Formula  Method  Theoretical band gap [eV]  experiment
Na3As-type Na3Sb  GLLB-SC  1.89  band gap = 1.1 eV (α)